formula; case; functional; remark; Co 2p3/2 BE shift from the substrate signal [eV]; initial-state contribution to the Co 2p3/2 core-level shift relative to the substrate peak [eV]; final-state contribution to the Co 2p3/2 core-level shift relative to the substrate peak [eV]
bare Co(0001); "surface Co atom (bonded to 9 Co, and to Cl of the adsorbate; 0.1 Å above the adsorbate-free surface's top heavy atom; one of 7 alike) beside the adsorbed product of the step MoOCl4 → MoOCl3* + Cl*, coverage 1.19 per nm²"; r2SCAN ΔSCF on r2SCAN+rVV10 geometries; "its lab check passed, but had no case like this; the product may have lower forms; about the mean of a spin-split line"; -0.17; -0.17; 0.00
CoSi2(111) (bare, Si-Co-Si termination); "surface Co atom (bonded to 7 Si, and to C of the adsorbate; 0.4 Å below the adsorbate-free surface's top heavy atom) beside reacted CF3 (split into CF2 (on Co and Si) and F (on Si)), adsorbed at a surface density of 0.91 × 10¹⁴ per cm²"; r2SCAN ΔSCF on r2SCAN+rVV10 geometries; "its lab check passed, but had no case like this; other products may be lower"; -0.03; 0.10; -0.13